{"formula": "WTaC", "sg": "P3m1, No. 156", "case": "Si-for-C substitution, 1 out of 9", "xc": "SCAN", "remark": "doubtful: it includes the strain energy of another functional's geometry", "substitution energy [eV]": 3.46}
{"formula": "Cu5Lu", "sg": "I-4m2, No. 119", "case": "Y-for-Lu substitution, 1-in-4 doping, with -2% equibiaxial strain parallel to (001)", "xc": "PET-MAD-S 1.6 (machine-learned potential)", "substitution energy [eV]": 0.10}